First-principles data

PBEsol run on amorphous SiO2 with 4.1 OH/nm², band of the C-C stretch of CH3 bonded to C (mixed with the N-C stretch of CH2 bonded to C and N; the lower in wavenumber of 2 such; one mode per cell) at the reacting site after the step O-H* + (O)2Hf(NEtMe)2* → (O)3Hf(NEtMe)* + HNEtMe (earlier: Hf(NEtMe)4 binds at O-H and loses NEtMe as HNEtMe, then the grafted group loses NEtMe as HNEtMe to another O-H), simulation cell of 1.5 nm² (remark: such values missed their lab check in r2SCAN+rVV10; one small patch, and a learned potential made the glass; the product may have lower forms) finished: harm. freq. = 879 1/cm
HISS run on C (Fd-3m), O on C's site next to a vacancy of C, net spin 2 μB at charge 0 and 3 μB at charge -1 (remark: the spin is unsure; other motions may carry the capture; the carrier changes its orbital on the way; such barriers missed their lab check, and real ones can be far lower) finished: Marcus-theory energy barrier to electron capture, initial charge 0 = 0.29 eV, Marcus barrier for valence-band hole capture by the -1 charge state = 0.54 eV
RPBE on rescaled rev-vdW-DF2 geometries run on subsurface interstitial P under the Mo(110) surface, 1.8 P atoms/nm², most stable site up to 2.15 Å deep (remark: the same calculation in rev-vdW-DF2 missed its lab check on pure metals; metastable, as a structure with a displaced host atom lies over 1 eV lower) finished: P absorption energy E_abs referenced to gas-phase PH3 − 3/2 H2 (negative values are exothermic) = 4.27 eV, energy relative to adsorbed P = 6.32 eV
LDA run on scandium-doped ZrO2 in the polar Pca2_1 phase, Sc on 12.5% of cation sites with compensating V_O on 3.12% of O sites, on a (001) polar-phase template at -2% epitaxial strain, in its own energetically favored orientation, one Zr28Sc4O62 quasirandom configuration (remark: not checked against measurements) finished: pseudocubic lattice parameter, shortest axis = 4.924 Å, intermediate pseudo-cubic cell parameter = 5.045 Å, largest pseudocubic lattice parameter = 5.208 Å
r²SCAN+rVV10 run on 6-layer MoS2 in AbA BcB AbA CaC AbA BcB stacking, registry given bottom first, anions in caps (remark: not checked against measurements) finished: layer-layer binding energy per vdW interface = 22.18 meV Å⁻²
r²SCAN with half a core hole run on amorphous Ga-Zn oxide (Ga:Zn = 2:1), O atom (neighbours Ga at 1.85 Å (which has 4 O), Ga at 1.92 Å (4 O), Ga at 1.96 Å (5 O); 2.21 Å from the defect) at an O vacancy (charge +2; the missing O was bonded to 3 Ga; nearest metals Ga at 2.0 Å, Ga at 2.2 Å, Ga at 2.4 Å, Zn at 3.1 Å and Ga at 3.1 Å) (remark: such values missed their lab check; a learned potential made the glass) finished: oxygen K-edge absorption threshold shift ΔE relative to the same atom in the absence of the defect = 0.41 eV, ΔE_centroid (O K-edge XAS, relative to the same atom without the defect) = -0.17 eV
DD-PBE0 on HSE06 geometries run on β-SiC, carbon–boron complex (C_Si–B_Si), 3C polytype, charge 0, spin 1/2, about Cs symmetry, nucleus: C with 1 B at 1.64 Å and 3 Si at 1.90 to 1.91 Å, 3.18 Å from the atom with the most spin, mean of 2 alike finished: isotropic HFCC for ¹³C = 8.31 MHz, anisotropic ¹³C HFC A_aniso (A∥ = A_iso + 2A_aniso) = 3.03 MHz, spin-up minus spin-down electron count in the atom's Voronoi cell = 0.026 electrons
DD-r²SCAN + one-dimensional multiphonon theory with HSE06 coupling run on α-Al2O3 (R-3c), rhenium dopant on an aluminum site (Re_Al), spin-polarized, total moment 2 μB at charge state +2 and 3 μB at charge state +1 (remark: depends on where the coupling is taken; such values missed their lab check badly, and real capture can be far faster) finished: direct non-radiative multiphonon capture cross-section for holes at room temperature, defect initially in charge state +1 = 1.2e-22 cm²
DD-RSH-CAM run on sphalerite (ZnS), phosphorus dopant on a sulfur site (P_S) (remark: this method missed its lab check on levels) finished: zero-phonon line for electron capture in charge state 0 = 2.66 eV, lattice relaxation energy for electron capture by the 0 charge state = 0.53 eV, mean phonon energy Eph for capture of an electron by the 0 charge state = 32 meV, lower bound on the HR factor for electron capture at charge 0 = 16.7, classical electron capture barrier ΔEb (initial charge 0) = 2.12 eV, PL peak position for radiative electron capture by the 0 charge state = 2.13 eV
PBEsol run on monoclinic P21/c HfO2 with 6.25% cation-site Y doping and 1.56% of O sites vacant for charge compensation, on a (001) polar-phase template at +1% epitaxial strain, in its own energetically favored orientation, one Hf30Y2O63 quasirandom configuration (remark: not checked against measurements) finished: ΔE vs. polar Pca21 film = -47.6 meV per formula unit
r2SCAN run on TaC (Fm-3m), freestanding 0.67-nm-thick (100)-oriented thin film, number of atomic layers N = 3 finished: density of states at the Fermi level = 0.287 states/(eV atom)
PBEsol run on a CuInP2S6-type monolayer of CuAlP2S6, in a form that is antipolar, with alternate rows of cells reversed, on the polar form's lattice (remark: not checked against measurements) finished: energy difference ΔE vs. the polar structure = -85.1 meV per 10-atom cell
HSE06 run on hexagonal La2O3 (P-3m1), F on O's site next to Zr on La's site, charge +1, spin 1/2, on the O site with 6 La at a mean 2.73 Å, about C1 symmetry, nucleus: La with 7 O at 2.34 to 2.78 Å, 6.39 Å from the atom with the most spin finished: spin-up minus spin-down electron count in the atom's Voronoi cell = 0.003 electrons, d-orbital spin population in the atom's PAW sphere = 0.002 electrons, f-electron spin density integrated over the atomic PAW sphere = 0.001 electrons
HSE06-D3(BJ)//r²SCAN+rVV10 with a CCSD(T) cluster correction run on H/Ge(111) at a coverage of one H on every top-layer Ge atom, etch step (*Ge)SiH3 + HF(g) → *GeH + SiH3F(g) (HF breaking the last Si-Ge back bond), in-plane cell area of 1.25 nm² (remark: r2SCAN+rVV10 missed its lab check on barriers) finished: E_act (adsorbed reactants → TS) = 1.78 eV, ETS (relative to separated reactants) = 1.64 eV, reverse barrier height measured from the adsorbed product state = 2.59 eV
HSE06 run on near-interfacial O_i defect in an a-HfO2/a-Al2O3 stack, distance to interface 1 = 5.5 Å, in a-Al2O3, local coordination 1 Al + 1 O at q = +1, 3 Al at q = -2 (remark: one site in one model; shallow levels aren't counted) finished: lowest-formation-energy charge state with the Fermi level at the valence band edge of amorphous HfO2 = 1 e, charge state of lowest formation energy at the conduction band minimum of amorphous HfO2 = -2 e
ωB97X-D3(BJ) run on TS of the protolysis SiCl4(g) + CH3CH2OH(g) → SiCl3OCH2CH3(g) + HCl(g), singlet PES finished: length of the breaking Si–Cl bond = 2.59 Å, Mayer bond order of the breaking Si–Cl bond = 0.52, length of the breaking H–O bond = 1.09 Å, Mayer bond order of the breaking H–O bond = 0.59, bond-forming Si···O distance = 1.74 Å, Mayer bond order of the developing silicon–oxygen bond = 0.88